First-principles data

We ran rev-vdW-DF2 on the dissociation of adsorbed RhH(CO)2 into adsorbed Rh(CO)2 and H on Rh(111) (remark: this method puts whole depositions too far uphill) and found that its reaction energy with each species adsorbed separately is -0.13 eV.
We ran r²SCAN ΔSCF on r²SCAN+rVV10 geometries on a surface Ti atom (bonded to 5 O, and to Cl of the adsorbate; 0.7 Å below the adsorbate-free surface's top heavy atom; one of 3 alike) beside the adsorbed product of the step MoO2Cl* → MoO2* + Cl* (earlier: MoO2Cl2 dissociates at its bond to Cl) on bare anatase TiO2(101) (coverage 0.86 per nm²) (remark: its lab check passed, but had no case like this; the product may have lower forms; less sure for a transition metal in a compound) and found that its binding energy offset of the titanium 2p3/2 photoemission peak from the substrate's own peak is 0.09 eV, its Ti 2p3/2 initial-state shift vs. the substrate line is 0.09 eV and its final-state relaxation term in BE(Ti 2p3/2) − BE(substrate Ti 2p3/2) is 0.00 eV.
We ran transition-state theory on optB88-vdW//r²SCAN+rVV10 on the reaction MeSH → SMe* + H* (by S-H scission; MeSH = methanethiol) on bare Ru(0001) (1.01 nm² cell, gas at 10 Pa) (remark: r2SCAN+rVV10 missed its lab check on sticking probabilities) and found that its log10 of the site-normalized net reaction rate in s⁻¹ at 150 °C, with competing channels neglected is 4.6, its log10 of the site-normalized net reaction rate in s⁻¹ at 250 °C, with competing channels neglected is 4.5, its log10 of the site-normalized net reaction rate in s⁻¹ at 350 °C, with competing channels neglected is 4.5 and its log10 of the site-normalized net reaction rate in s⁻¹ at 450 °C, with competing channels neglected is 4.5.
We ran DFT-r2SCAN on an O atom (bonded to 3 In; to 4 In without the defect; 3.36 Å from the defect) at interstitial H (charge +1; as a hydroxyl; nearest metals In at 2.5 Å, In at 2.7 Å, In at 2.7 Å, Ga at 2.8 Å and Ga at 2.9 Å) in amorphous oxide of In and Ga in the atomic ratio 3:1 (remark: such values missed their lab check; a learned potential made the glass; includes a lasting rearrangement of the glass) and found that its C_Q(¹⁷O) is 7.24 MHz and its EFG asymmetry parameter η is 0.21.
When the gas-phase dissociative electron attachment e⁻ + InMeF → InMe + F⁻ is calculated with ωB97M-V//ωB97X-D3(BJ) (remark: not checked against measurements), the thermochemical onset at 0 K is 0.31 eV.
When the O-site N dopant in amorphous InGaZnO (In/Ga/Zn = 2/2/1) (O site with bonds to Ga (1.82, 1.86 Å) and Zn (1.95 Å) before defect formation, ε_F at the CBM, μ = ½E(N2) and ½E(O2)) is calculated with DFT-r2SCAN (remark: a learned potential made the glass; not checked against measurements, and a related check on crystals missed; a single hole may be bound too weakly; one site in one model), the E_f (q = 0) is 4.36 eV.
We ran r²SCAN+rVV10 on the reaction [C6H4N3]* + MoCl5 → Cl* + [C6H4N3]MoCl4 at a full inhibitor layer of benzotriazole (bound by benzotriazole + OH* → C6H4N3* + H2O; 3.6 per nm²) on amorphous Al2O3 with 7.2×10¹⁴ OH/cm² (lateral cell area: 1.11 nm²) (remark: not checked against measurements; from a constrained structure, not a true saddle; one patch of a glass that a learned potential made; the slab has a lower form) and found that its TS energy relative to separated reactants is 1.69 eV and its reaction barrier from the adsorbed state is 2.29 eV.
When eta-TiNi3 (r2SCAN lattice parameters and atomic positions) is calculated with DFT-HSE06, the average Fermi velocity is 4.89 ×10⁵ m/s.